First-principles data

1. Ba2Ag2Al2Ga3Sn (C2): DFT-r2SCAN density 6.041 g/cc, average nearest-neighbor distance 2.844 Å, lattice constant a 6.443 Å, cell parameter along the b axis 11.57 Å, unit-cell edge length c 6.431 Å, lattice parameter β (conventional cell) 90.33 °
2. Cd2SnSe3S (Cm): DFT-HSE06 density 4.910 g/cc, average nearest-neighbor distance 2.506 Å, mean bond length at the Se site for 3-fold coordination 2.622 Å, mean bond length at the S site for 3-fold coordination 2.511 Å
3. ordered Sn0.75Ge0.75Si0.5C (P1): DFT-r2SCAN density 5.526 g/cc, average nearest-neighbor distance 1.913 Å, lattice constant a 6.204 Å, cell parameter along the b axis 6.271 Å, unit-cell edge length c 6.391 Å, mean shortest distance from Ge to any other atom 2.060 Å
4. NbPtS2Te2 (P1): r2SCAN+D3(BJ) density 7.385 g/cc, average nearest-neighbor distance 2.489 Å, mean bond length at the Te site for 3-fold coordination 2.789 Å